First-principles data

* MgCdNp2O8 (No. 65): r2SCAN net magnetization 0.00 μB/atom
* K5NpO5 (No. 5): r2SCAN net magnetization 0.00 μB/atom
* CsGdFeO3 (No. 11): r2SCAN+U net magnetization 0.00 μB/atom
* AgMgPt2O6 (Cmmm): r2SCAN net magnetization 0.00 μB/atom
* Y2CoIr4Si3 (No. 115): r2SCAN net magnetization 0.20 μB/atom
* PaOCl (No. 12): r2SCAN+rVV10 net magnetization 0.00 μB/atom
* CsCu2NiCl8 (No. 147): r2SCAN+U+rVV10 net magnetization 0.08 μB/atom
* Sr3MnRuO7 (I4mm): r2SCAN+U net magnetization 0.00 μB/atom
* Ba2Cu(BO3)2 (No. 12): r2SCAN+U net magnetization 0.00 μB/atom
* NaTl4Np3O12 (No. 229): r2SCAN net magnetization 0.00 μB/atom
* Rb2KU2O7 (No. 63): r2SCAN+U net magnetization 0.08 μB/atom
* Yb2OS2 (No. 14): r2SCAN net magnetization 0.40 μB/atom
* V2RuGa (No. 216): r2SCAN net magnetization 0.69 μB/atom
* NbMoSn4 (No. 140): r2SCAN net magnetization 0.00 μB/atom
* MnIn5I7 (Cm): r2SCAN+U+rVV10 net magnetization 0.38 μB/atom
* Hf2V3Mo (R-3m): r2SCAN net magnetization 0.02 μB/atom
* Ce2Mn3Cu9P7 (No. 174): r2SCAN net magnetization 0.00 μB/atom
* YCo2Sb2 (No. 129): r2SCAN net magnetization 0.16 μB/atom
* Cs3SbCl7 (No. 127): r2SCAN+rVV10 net magnetization 0.00 μB/atom
* Ca2Co (Pnma): r2SCAN+rVV10 net magnetization 0.00 μB/atom
* LiSrFeF6 (P21/c): r2SCAN+U net magnetization 0.00 μB/atom
* YTaCo2 (No. 123): r2SCAN net magnetization 0.00 μB/atom
* YTiAs (P4/nmm): r2SCAN net magnetization 0.20 μB/atom
* CeTcMnSi2 (No. 119): r2SCAN net magnetization 0.73 μB/atom